{"compound": "Cr(O2)F4", "space_group": "P-1, No. 2", "method": "r2SCAN+rVV10", "C45 [GPa]": -0.8, "C46 [GPa]": 0.7, "C56 [GPa]": -0.8}
{"compound": "C24H28N2O6", "space_group": "P-1", "method": "r2SCAN+rVV10", "C45 [GPa]": 0.4, "C46 [GPa]": -2.9, "C56 [GPa]": 0.1}
{"compound": "BaTi4N6", "space_group": "Cmcm, No. 63", "method": "DFT (r2SCAN)", "C11 [GPa]": 435, "C12 [GPa]": 86.5, "C13 [GPa]": 133, "C22 [GPa]": 408, "C23 [GPa]": 115, "C33 [GPa]": 318}
{"compound": "Sr3Pd2Zn2P4", "space_group": "P-3m1", "method": "DFT (r2SCAN)", "C11 [GPa]": 150, "C12 [GPa]": 64.8, "C13 [GPa]": 37.6, "C33 [GPa]": 120, "C44 [GPa]": 35.5, "C14 [GPa]": -3.9}
{"compound": "Ba3SrSb2O9", "space_group": "P-1, No. 2", "method": "DFT (r2SCAN)", "C45 [GPa]": 9.4, "C46 [GPa]": -0.6, "C56 [GPa]": 4.0}
{"compound": "ThAl4C4", "space_group": "I4/m, No. 87", "method": "DFT (r2SCAN)", "C11 [GPa]": 330, "C12 [GPa]": 91.9, "C13 [GPa]": 76.9, "C33 [GPa]": 399, "C44 [GPa]": 102, "C66 [GPa]": 99.9}
{"compound": "C10H6N4O5Zn", "space_group": "P-1", "method": "r2SCAN+rVV10", "C44 [GPa]": 44.7, "C55 [GPa]": 13.4, "C66 [GPa]": 18.3, "C14 [GPa]": 3.3, "C15 [GPa]": 4.6, "C16 [GPa]": 4.4}
{"compound": "K3BeF5", "space_group": "I4/mcm", "method": "DFT (r2SCAN)", "C11 [GPa]": 53.7, "C12 [GPa]": 23.3, "C13 [GPa]": 27.5, "C33 [GPa]": 66.5, "C44 [GPa]": 24.8, "C66 [GPa]": 23.5}
{"compound": "attakolite (CaMnAl4SiO3(PO4)3(OH)5)", "method": "r2SCAN+U", "C44 [GPa]": 69.5, "C55 [GPa]": 76.9, "C66 [GPa]": 68.3, "C15 [GPa]": 19.9, "C25 [GPa]": 14.6, "C35 [GPa]": 2.2}
{"compound": "CaPt8P2", "space_group": "C2/m", "method": "DFT (r2SCAN)", "C44 [GPa]": 64.0, "C55 [GPa]": 61.8, "C66 [GPa]": 64.2, "C15 [GPa]": 3.2, "C25 [GPa]": -9.5, "C35 [GPa]": 17.2}
{"compound": "PtCu8", "space_group": "I4/mmm, No. 139", "method": "DFT (r2SCAN)", "C11 [GPa]": 276, "C12 [GPa]": 99.3, "C13 [GPa]": 153, "C33 [GPa]": 217, "C44 [GPa]": 97.2, "C66 [GPa]": 31.4}
{"compound": "Y3Ni2In3", "space_group": "P-62m, No. 189", "method": "DFT (r2SCAN)", "C11 [GPa]": 119, "C12 [GPa]": 66.2, "C13 [GPa]": 61.1, "C33 [GPa]": 95.1, "C44 [GPa]": 49.9}
{"compound": "La3Ag4Sn2", "space_group": "C2/m, No. 12", "method": "DFT (r2SCAN)", "C11 [GPa]": 102, "C12 [GPa]": 51.5, "C13 [GPa]": 36.1, "C22 [GPa]": 129, "C23 [GPa]": 49.7, "C33 [GPa]": 87.5}
{"compound": "ScCo3C", "space_group": "Pm-3m", "method": "DFT (r2SCAN)", "C11 [GPa]": 362, "C12 [GPa]": 80.3, "C44 [GPa]": 68.3}
{"compound": "Hf2ON2", "space_group": "P1, No. 1", "method": "DFT (r2SCAN)", "C11 [GPa]": 368, "C12 [GPa]": 152, "C13 [GPa]": 146, "C22 [GPa]": 374, "C23 [GPa]": 157, "C33 [GPa]": 374}
{"compound": "La4YIn", "space_group": "P21/m, No. 11", "method": "DFT (r2SCAN)", "C46 [GPa]": 4.6}
{"compound": "V6O7F5", "space_group": "P1, No. 1", "method": "r2SCAN+U", "C45 [GPa]": 0.5, "C46 [GPa]": -4.1, "C56 [GPa]": 31.2}
{"compound": "TaIrCu4", "space_group": "F-43m, No. 216", "method": "DFT (r2SCAN)", "C11 [GPa]": 386, "C12 [GPa]": 158, "C44 [GPa]": 91.2}
{"compound": "Rb2Ti(PO4)2", "space_group": "P-3, No. 147", "method": "DFT (r2SCAN)", "C11 [GPa]": 90.7, "C12 [GPa]": 8.1, "C13 [GPa]": 35.2, "C33 [GPa]": 85.1, "C44 [GPa]": 14.3, "C14 [GPa]": 3.3}
{"compound": "Ti2Ni2Cu2InGa", "space_group": "P-4m2", "method": "DFT (r2SCAN)", "C11 [GPa]": 264, "C12 [GPa]": 69.9, "C13 [GPa]": 140, "C33 [GPa]": 193, "C44 [GPa]": 96.8, "C66 [GPa]": 27.4}
{"compound": "Cu3Si2", "space_group": "R-3m, No. 166", "method": "DFT (r2SCAN)", "C11 [GPa]": 183, "C12 [GPa]": 117, "C13 [GPa]": 95.0, "C33 [GPa]": 313, "C44 [GPa]": 66.0, "C14 [GPa]": 1.6}
{"compound": "Na2Zn2TeO6", "space_group": "C2/m", "method": "DFT (r2SCAN)", "C11 [GPa]": 178, "C12 [GPa]": 99.1, "C13 [GPa]": 28.0, "C22 [GPa]": 250, "C23 [GPa]": 33.0, "C33 [GPa]": 120}
{"compound": "Sr2Ag3Zn4Al", "space_group": "P-4m2", "method": "DFT (r2SCAN)", "C11 [GPa]": 82.8, "C12 [GPa]": 33.5, "C13 [GPa]": 54.3, "C33 [GPa]": 79.2, "C44 [GPa]": 19.3, "C66 [GPa]": 11.1}
{"compound": "BaLaAgSeS2", "space_group": "Cmcm", "method": "r2SCAN+rVV10", "remark": "elastically unstable", "C11 [GPa]": 107, "C12 [GPa]": 36.1, "C13 [GPa]": 21.7, "C22 [GPa]": 64.2, "C23 [GPa]": 25.0, "C33 [GPa]": 80.5}
{"compound": "K2HfF6", "space_group": "Fm-3m", "method": "DFT (r2SCAN)", "C11 [GPa]": 27.5, "C12 [GPa]": 13.0, "C44 [GPa]": 6.1}
{"compound": "AgGa(IO3)4", "space_group": "P-1, No. 2", "method": "r2SCAN+rVV10", "C44 [GPa]": 30.3, "C55 [GPa]": 31.3, "C66 [GPa]": 20.0, "C14 [GPa]": -1.5, "C15 [GPa]": -0.9, "C16 [GPa]": -0.1}
{"compound": "TaVO4", "space_group": "Cmmm", "method": "r2SCAN+U", "C11 [GPa]": 545, "C12 [GPa]": 28.2, "C13 [GPa]": 158, "C22 [GPa]": 361, "C23 [GPa]": 179, "C33 [GPa]": 467}
{"compound": "Mg3Zn8Ga", "space_group": "R3m", "method": "DFT (r2SCAN)", "C11 [GPa]": 110, "C12 [GPa]": 55.8, "C13 [GPa]": 50.7, "C33 [GPa]": 119, "C44 [GPa]": 16.3, "C14 [GPa]": -7.7}
{"compound": "MgRh4Zn2In", "space_group": "P4/mmm, No. 123", "method": "DFT (r2SCAN)", "C11 [GPa]": 285, "C12 [GPa]": 89.9, "C13 [GPa]": 133, "C33 [GPa]": 246, "C44 [GPa]": 96.1, "C66 [GPa]": 54.6}
{"compound": "C6H2CaO4S", "space_group": "Pbcm, No. 57", "method": "r2SCAN+rVV10", "C11 [GPa]": 71.9, "C12 [GPa]": 34.9, "C13 [GPa]": 53.7, "C22 [GPa]": 49.5, "C23 [GPa]": 37.9, "C33 [GPa]": 148}
{"compound": "ScTe", "space_group": "P-6m2, No. 187", "method": "r2SCAN+rVV10", "C11 [GPa]": 110, "C12 [GPa]": 38.3, "C13 [GPa]": 40.4, "C33 [GPa]": 167, "C44 [GPa]": 55.7}
{"compound": "layered Li2MnO3", "space_group": "C2/m", "method": "r2SCAN+U", "C46 [GPa]": -12.7}